With TPSS, we obtain for Ba3NiTa2O9 (P-3m1) a computed bandgap energy of 2.10 eV.
Calculations on GeO2 (C2/c, monoclinic) ((001)-plane biaxial strain: +1.6%) with mBJ yield a computed bandgap energy of 5.78 eV. In the lab, unstrained GeO2 (rutile, P42/mnm) shows a band gap of 4.68 eV.
Calculations on In6P2As3Sb (P3m1, trigonal) ((0001)-plane biaxial strain: +3%) with PBEsol yield a computed bandgap energy of 0.00 eV.
Calculations on TiSi2O6 (C2, monoclinic) with PBE+U yield a computed bandgap energy of 4.25 eV.